With r2SCAN, we obtain for the (110) surface of Ru3Sn7 (Im-3m) a γ<sub>surf</sub> of 1.14 J m⁻².